Simulation summary

r2SCAN+rVV10 gives the Re(0001)–Y$_2$SiO$_5$($\bar{1}$11) interface a spacing of 2.26 Å. r2SCAN+rVV10 gives a film of cubic LiGa(110) on cubic BP(110) a shortest distance across of 2.15 Å and an interface dipole of -1.49 eV. r²SCAN predicts that Os3Sr on amorphous HfSiO4 (remark: a learned potential made the glass) has a work function of the parted electrode of 2.326 eV and a unrelaxed work of separation of 1.665 J/m². r²SCAN predicts that Te in place of As at the interface of NiAl(001) on GaAs(001) (1.56×10¹⁴ per cm²) (remark: a lone dopant may differ; an idealized interface; this method failed its lab check on Si and Ge) has a shift of the electron barrier (doped less clean) of -0.23 eV. r2SCAN with HSE06 band edges gives Al$_2$O$_3$ with a largely disordered BaY metal gate, interfacial oxygen 2 nm⁻² (remark: a learned potential made the glass; doubtful) a hole barrier of 5.447 eV. r2SCAN+rVV10 with HSE06 band edges gives I4/mmm BaO2(001) on Pnma GeSe(001) a valence offset (film less substrate) of 0.59 eV and a conduction offset (film less substrate) of 3.12 eV. r2SCAN with HSE06 band edges predicts that Sr on c-BN(001) (remark: this method failed its lab check) has an electron barrier of 1.52 eV and a hole barrier of 4.26 eV. r2SCAN+rVV10 with HSE06 band edges predicts that a Ga(010) contact to 1L-MoSSe (S side down) (remark: this method failed a lab check: a barrier's change between two contacts, against spectra) has an electron barrier of 0.416 eV and a hole barrier of 1.531 eV. r2SCAN+rVV10 gives a film of orthorhombic ScSi(010) on hexagonal WS$_2$(0001) (remark: this method failed a lab check: work of separation) a work of separation of 0.87 J/m². r²SCAN predicts that NiSi2 on Si(111), with segregated Te has an interface energy of 0.72 J/m². r2SCAN+rVV10 gives a film of monoclinic Pb$_2$O$_3$(10$\bar{1}$) on cubic ZnCr$_2$O$_4$(110) a work of separation of 2.28 J/m², a shortest distance across of 1.78 Å and an interface dipole of -0.64 eV. r2SCAN+rVV10 gives a tetragonal MgGeP$_2$(001)/cubic BeTe(100) heterostructure, lattice match 2 (remark: not checked against measurements) a valence offset (film less substrate) of -0.76 eV and a conduction offset (film less substrate) of -1.11 eV. r2SCAN with HSE06 band edges gives Ta$_2$AlC on AlN(0001) (remark: this method failed its lab check) an electron barrier of 1.94 eV and a hole barrier of 3.67 eV. r²SCAN gives Pt$_3$Sn on Si(001) an interface energy of -1.17 J/m². HSE predicts that oxygen at an interfacial interstitial position in the TiSi(010)/Si(110) contact (incorporated dose: 1.59x10^14 at/cm2) (remark: a nearly equal site gives another shift; an idealized interface; the same calculation in r2SCAN failed its lab check) has an electron barrier of 0.51 eV and a hole barrier of 0.64 eV. r2SCAN+rVV10 with HSE06 band edges predicts that a cubic CuBr(110)/tetragonal CuInSe$_2$(110) heterostructure (remark: not checked against measurements) has a valence offset (film less substrate) of -0.23 eV and a conduction offset (film less substrate) of 1.22 eV. r2SCAN+rVV10 with HSE06 band edges predicts that Pm-3m ThTe(111) on P-6m2 InSe(0001) (remark: this method failed a lab check: a barrier's change between two metals on one substrate) has an electron barrier of 0.72 eV and a hole barrier of 0.38 eV. r²SCAN gives amorphous Ga0.6Ba0.4O1.3 on 4H-SiC (remark: a learned potential made the glass) an insulator density of 4.870 g/cm³ and an insulator's optical permittivity of 3.148. r2SCAN with hybrid band edges predicts that the 1L-MoTe$_2$/Hf$_{0.1}$Zr$_{0.9}$O$_2$ interface (remark: a learned potential made the glass; this method failed its lab check) has an electron barrier of 1.371 eV and a hole barrier of 2.832 eV. r2SCAN+rVV10 gives a film of cubic Ti$_3$AlC(110) on tetragonal CdSiAs$_2$(101) a shortest distance across of 2.51 Å and an interface dipole of -1.13 eV. r2SCAN with HSE06 band edges predicts that TaNi$_3$ on 6H-SiC(000$\bar{1}$) (remark: this method failed its lab check) has an electron barrier of 0.72 eV and a hole barrier of 2.19 eV. HSE06 + spin-orbit coupling predicts that Al0.875Ga0.125As/GaAs0.8125Sb0.1875 on GaAs(110) has an electron barrier from the first layer into the second of -0.101 eV, a hole barrier from the first layer into the second of -0.818 eV, a calculated first layer's gap of 1.961 eV and a calculated second layer's gap of 1.042 eV. r2SCAN with HSE06 band edges predicts that AuAl$_2$ on β-Ga$_2$O$_3$(100) (remark: this method failed its lab check) has an electron barrier of 0.39 eV and a hole barrier of 3.80 eV. r2SCAN+rVV10 predicts that the Ni(111)–RuB$_2$(110) interface has a spacing of 1.60 Å.